According to rev-vdW-DF2, adsorbed AlI3 on Al-terminated Al3Ti(110) carrying 10.0 pre-adsorbed Cl per nm² (A = 1.4 nm²) (remark: this method missed its lab check on clean surfaces; the surface itself rearranges; an adsorbed state may be short-lived; it may split as it lands; the layer has a lower arrangement that the search missed; may include a further rebuilding of the surface; it binds differently on the clean surface) has an adsorption energy penalty vs. the clean surface (positive = weaker binding) of 1.54 eV.

According to r2SCAN+rVV10, the reaction BCl3 → BCl2* + Cl* (dissociative adsorption) on bare wurtzite ZnO(10-10) (simulation cell of area 1.34 nm²) (remark: not checked against measurements) has a pre-reaction adsorption energy (negative = energetically favorable) of -2.62 eV and an E(product) − E(separated reactants) of -3.01 eV.

At the PBEsol on rescaled r2SCAN geometries level, a free-standing 0.77 nm diameter [10-10] nanowire of Re (space group P63/mmc) (15 atoms per repeat) (remark: this method missed its lab check on elements' work functions) shows a workfunction ϕ of 4.31 eV.

According to HSE06 + one-dimensional multiphonon theory, Ge on Si's site next to a vacancy of O in alpha-quartz SiO2 (space group P3221) (net spin 1 μB at charge -1 and 0 μB at charge -2) (remark: the same atoms are lower as another defect; the repulsion is overstated; such values missed their lab check badly, and real capture can be far faster) has a direct nonradiative multiphonon electron capture cross section at T = 300 K, initial charge state -1 of 3.7e-23 cm², a direct nonradiative multiphonon electron capture cross section at T = 450 K, initial charge state -1 of 5.3e-22 cm², an electron trapping coefficient at 300 K via direct multiphonon emission, trap charge state -1 prior to capture of 6.1e-16 cm³/s and an activation energy of the electron capture cross-section near 300 K, charge state -1 of 0.19 eV.

At the DFT-r2SCAN level, an O atom (bonded to 4 In; 2.97 Å from the defect) at an O vacancy (charge +2; the missing O was bonded to 4 In; nearest metals In at 2.2 Å, In at 2.6 Å, In at 2.7 Å, In at 2.8 Å and In at 3.6 Å) in amorphous form of In2O3 (remark: such values missed their lab check; a learned potential made the glass; includes a lasting rearrangement of the glass) shows a ¹⁷O quadrupolar coupling constant C_Q of -1.83 MHz and an electric-field-gradient (EFG) asymmetry η of 0.35.

At the PBEsol on HSE06 geometries level, a Lu-on-Hf substitution adjacent to a W-on-Hf substitution (LuHf–WHf) in monoclinic HfO2 (charge -1, spin 1, about C1 symmetry, nucleus: Hf with 7 O at 2.00 to 2.28 Å, 3.39 Å from the atom with the most spin) (remark: hardly checked against measurements for such a metal; the isotropic part lacks core polarization) shows an isotropic hyperfine coupling constant of ¹⁷⁷Hf of 4.10 MHz and a dipolar ¹⁷⁷Hf hyperfine coupling constant T (A∥ = a_iso + 2T) of 0.49 MHz.

According to DFT-PBEsol, W at the coincidence interface of Ir(111) with N-terminated WC-type TaN(0001) (one solute atom per 1.02 nm², matched at 16:13 surface cells, rotated by 13.9°, TaN strained by 2.7% and 2.7%) (remark: not checked against measurements; an idealized interface, with no sites tried inside the TaN) has a minimum segregation energy over all sites, relative to a substitutional site in bulk Ir (negative if bound) of -0.34 eV.

According to DFT-r2SCAN, an O atom (bonded to 1 Ga and 2 Zn; 2.54 Å from the defect) at interstitial H (charge -1; as H on metal; nearest metals Zn at 1.6 Å, Zn at 2.2 Å, Zn at 2.4 Å, Zn at 2.8 Å and Ga at 2.8 Å) in a-Ga-Zn-O (cation ratio Ga:Zn = 1:1) (remark: not checked against measurements; a learned potential made the glass; usually not the lowest form at this charge; includes a lasting rearrangement of the glass; without the cell's charged background, about 0.2 eV higher per unit of positive charge; with the core hole its sign may differ) has an initial-state O 1s core-level binding energy shift relative to the O average in the defect-free film of -0.46 eV and an initial-state O 1s core-level binding energy shift relative to the same atom in the defect-free structure of -0.13 eV.

According to r2SCAN on HSE06 geometries, a vanadium-on-Zr substitution in m-ZrO2 (charge +2, spin 1/2, about C1 symmetry, nucleus: O with 1 V at 1.71 Å and 2 Zr at 2.28 to 2.45 Å, 2.6 Å from the atom with the most spin) (remark: a lower, rearranged state exists; in a test radical the isotropic part was over 25% off the all-electron value) has a ¹⁷O isotropic hyperfine coupling constant of -4.85 MHz and an anisotropic part b of the ¹⁷O hyperfine interaction (A∥ = a_iso + 2b) of -4.29 MHz.

At the RPBE on rescaled r2SCAN geometries level, a freestanding (111) thin film (t = 1.19 nm) of cubic Au (space group No. 225) (thickness: 5 atomic layers, adsorbate: O (ordered, top side only), coverage: 6.8 atoms/nm²) (remark: not checked against measurements; partly reconstructed from the ideal cut) shows an E_ads per O atom (vs. ½ O2, negative = exothermic, ZPE excluded) of 0.45 eV.

At the optB88-vdW//rev-vdW-DF2 level, the reaction Ni(iPr-dad)2* → Ni(iPr-dad)* + iPr-dad* on Ni(111) (iPr-dad: 1,4-diisopropyl-1,4-diazabutadiene) (remark: this method puts whole depositions too far uphill) shows a surface reaction energy ΔE, each adsorbate in its own cell of -0.66 eV.

According to r2SCAN+rVV10, initially bare anatase TiO2(001), after replacing 3.1 O per nm² by 2 Cl each (1.28 nm² cell) (remark: a rebuilt layer, which a real surface needn't reach; the starting surface has a lower form) has a valence-band maximum (VBM) of the upper half-slab on the absolute vacuum scale of -8.38 eV and an E_CBM − E_vac for the slab's top half of -5.74 eV.

At the RPBE//r2SCAN+rVV10 level, the etch step PF3(g) → F (on 1 Ge) + PF2 (on 1 Ge) (PF3 breaking its P-F bond) on bare Ge(111), with adatoms and rest atoms (2×2) (in-plane cell area of 1.66 nm²) (remark: not checked against measurements; a lower path may exist) shows a forward barrier from the adsorbed state of 1.14 eV, an E(TS) − E(separated reactants) of 1.27 eV, a reverse barrier of 1.10 eV and an overall reaction barrier, taken as the greatest climb from any state to one after it of 1.27 eV.

At the detailed balance with unit sticking on optB88-vdW//rev-vdW-DF2 level, adsorbed CH2CCHC(CH2)OH on Ni–Si-terminated NiSi(010) (lattice constants ordered b < a < c) (remark: the same calculation in rev-vdW-DF2 missed its lab check on binding energies) shows a log10 k_des(200 °C) in s⁻¹ of -15.6, a log10 k_des(300 °C) in s⁻¹ of -9.4 and a log10 k_des(400 °C) in s⁻¹ of -5.1.

At the PBEsol on rescaled r2SCAN geometries level, Al on one Ru site paired with Cl displaced from the center of a second, vacant Ru site in hexagonal ruthenium metal (space group P63/mmc) (supercell of 96 sites, pair distance 3.15 Å, ideal sites 2.65 Å apart, no shared host neighbours, Cl with 4 neighbouring Ru) (remark: the same calculation in r2SCAN missed its lab check on indium's pairs in Cu and Ag; may include binding to the vacancy beside Cl; the interaction reaches far, so further shells and periodic images may matter) shows an Eb (positive if bound) of 0.248 eV.

At the PBEsol at r2SCAN's lattice level, Si on Ga's site next to Zn on Ga's site in zinc-blende GaP (space group F-43m) (charge 0, Cs symmetry, local vibrational mode: the 3rd highest of 3) shows a harmonic vibrational frequency (64-site supercell, single k-point) of 441 cm-1.

At the r2SCAN on HSE06 geometries level, a Hf-on-Y substitution adjacent to H at an interstitial site (Hf_Y–H_i) in cubic Y2O3 (charge -1, spin 1/2, on the Y site with 6 O at a mean 2.28 Å, about C1 symmetry, nucleus: Y with 6 O at 2.24 to 2.39 Å, 3.81 Å from the atom with the most spin) shows a N↑ − N↓ in the atom's Voronoi cell of 0.128 electrons.

At the LC-ωPBE-D3(BJ)/SMD//B3LYP-D4 level, Si–C bond breaking by HF2⁻ ions in aqueous solution for Si(OH)3–CH2F, a cluster model of an unexposed or plasma-treated low-k dielectric film (associative attack at 1 molar etchant, with 3 more water molecules included explicitly) (remark: this method missed its lab check; the change with temperature is unreliable; B3LYP-D4 and ωB97M-V disagree, so the saddle may be misplaced) shows a per-bond log10 TST rate (rate in s⁻¹) for 1 M etchant at T = 80 °C of -9.7.

According to r2SCAN+rVV10, Li-Hf co-doped h-BN-like AlN (4.17% Li, 8.33% Hf of cation sites), constrained to be planar (0 GPa, Al42Hf4Li2N48 quasirandom supercell, single configuration) has an effective coordination of Al atoms of 4.6, a mean interatomic distance from Al to its bonded neighbors of 1.952 angstrom, an effective coordination of Hf atoms of 4.8, a mean interatomic distance from Hf to its bonded neighbors of 2.072 angstrom, an effective coordination of Li atoms of 4.7 and a mean interatomic distance from Li to its bonded neighbors of 2.076 angstrom.

At the LAK on r2SCAN geometries level, an O atom (bonded to 4 In; 3.96 Å from the defect) at interstitial H (charge -1; as a hydroxyl; nearest metals In at 2.5 Å, In at 2.5 Å, In at 2.6 Å, In at 2.8 Å and In at 3.2 Å) in amorphous In-Ga oxide (In:Ga = 3:1) (remark: such values missed their lab check; a learned potential made the glass; metals trap two of the electrons, and in HSE06 such forms are almost never as stable as charge +1; includes a lasting rearrangement of the glass) shows a ¹⁷O quadrupolar coupling constant C_Q of -2.00 MHz.

At the DFT-HSE06 level, a Zr-on-Al substitution adjacent to a Zr-on-Al substitution (ZrAl–ZrAl) in wurtzite AlN (space group No. 186) (charge -1, spin 1/2, about Cs symmetry, nucleus: N with 3 Al at 1.83 to 1.87 Å and 1 Zr at 2.12 Å, 2.12 Å from the atom with the most spin, mean of 2 alike) shows a ¹⁴N isotropic hyperfine coupling constant of 0.71 MHz, an axial part b of the ¹⁴N hyperfine interaction (A∥ = a_iso + 2b) of 1.22 MHz, a ¹⁴N quadrupole coupling constant e²qQ/h of -0.91 MHz, an EFG asymmetry (Vxx − Vyy)/Vzz of 0.11, a N↑ − N↓ in the atom's Voronoi cell of 0.037 electrons and an atomic p spin population ρp (PAW sphere) of 0.010 electrons.

According to rev-vdW-DF2//r2SCAN+rVV10, the etch step (*C)Si(OH)3 + H2O(g) → *CH + Si(OH)4(g) (H2O breaking the last Si-C back bond; once the site has reacted with 2 H2O) on 4H-SiC(0001) slab whose top-layer Si atoms are each capped with a single H (in-plane cell area of 0.98 nm²) (remark: r2SCAN+rVV10 missed its lab check on barriers; on the hexagonally stacked one of this polytype's two terraces) has a forward barrier from the adsorbed state of 1.49 eV and an E(TS) − E(separated reactants) of 0.95 eV.

According to r2SCAN molecular dynamics, the Al knock-on in AlF3 (α-AlF3 (PKA with 6 bonded F), 176 atoms, 0 K, recoil ~3° off [11-20], angle to closest bond 38°, closest approach of the path 0.2 Å to the Al atom 4.8 Å ahead) has a maximum PKA displacement at a recoil energy of 35.7 eV of 2.56 angstrom, a maximum PKA displacement at a recoil energy of 42.8 eV of 2.76 angstrom, a maximum PKA displacement at a recoil energy of 51.4 eV of 2.99 angstrom, a maximum PKA displacement at a recoil energy of 56.3 eV of 3.11 angstrom and a maximum PKA displacement at a recoil energy of 61.6 eV of 3.23 angstrom.

At the DFT-PBEsol level, the band of the symmetric N-C stretch of CH3 bonded to N (mixed with the rock of CH3 bonded to N; the higher in wavenumber of 2 such; 2 modes per cell) at the reacting site after the step HfCp(NMe2)3 → Hf(C5H5)(NMe2)2* + NMe2* on bare buckled-dimer Si(100)-p(2×2) surface (simulation cell of 1.2 nm²) (remark: not checked against measurements; the product may have lower forms; rough, from few k-points) shows a sum of the two in-plane components of the infrared intensity per cell of 160 km/mol.